BaSi (space group Cmcm, no. 63) (r2SCAN structure, axes c < a < b) was studied in HSE06 + Boltzmann transport with a constant relaxation time (remark: the same calculation in r2SCAN missed its lab check on Hall coefficients for a constant mean free path; the mean Hall coefficient's sign depends on the scattering that is assumed; so anisotropic that a polycrystal's value can lie far from the mean), where its ordinary low-field Hall coefficient RH for B ∥ a at 295 K (negative for electrons) equals -45.7 ×10⁻¹⁰ m³/C, its initial slope dρ_H/dB of the ordinary Hall resistivity for B ∥ b at 295 K (negative if electron-like) equals 161 ×10⁻¹⁰ m³/C, its normal Hall coefficient at 295 K in a weak magnetic field parallel to c (negative for n-type conduction) equals -15.3 ×10⁻¹⁰ m³/C and its directionally averaged low-field Hall coefficient R0 at T = 295 K equals 33.2 ×10⁻¹⁰ m³/C.
Cu4Ge4Y3 (space group Immm, no. 71) (r2SCAN structure, axes a < b < c) was studied in PBEsol + Boltzmann transport with a constant mean free path (remark: the same calculation in r2SCAN missed its lab check; so anisotropic that a polycrystal's value can lie far from the mean), where its ordinary low-field Hall coefficient RH for B ∥ a at 295 K (negative for electrons) equals 5.32 ×10⁻¹⁰ m³/C, its initial slope dρ_H/dB of the ordinary Hall resistivity for B ∥ b at 295 K (negative if electron-like) equals 6.65 ×10⁻¹⁰ m³/C, its normal Hall coefficient at 295 K in a weak magnetic field parallel to c (negative for n-type conduction) equals 11.8 ×10⁻¹⁰ m³/C and its directionally averaged low-field Hall coefficient R0 at T = 295 K equals 7.91 ×10⁻¹⁰ m³/C.